DFT results

When the point defect Ni_{Ti} in antiferrodistortive STO (charge -1, spin 1/2, about C1 symmetry, nucleus: Ni with 6 O at 1.90 to 2.06 Å, part of the defect and with the most spin) is calculated with DD-PBE0 on HSE06 geometries (remark: not checked against measurements; some of the distortion may be the host's own), the quadrupole coupling eQVzz/h of ⁶¹Ni is -42.3 MHz. When the point defect Ni_{B} in cubic boron nitride (charge -1, spin 1, about Cs symmetry, nucleus: Ni with 4 N at 1.81 to 1.82 Å, part of the defect and with the most spin) is calculated with DD-PBE0 on HSE06 geometries (remark: not checked against measurements), the quadrupole coupling eQVzz/h of ⁶¹Ni is -61.9 MHz.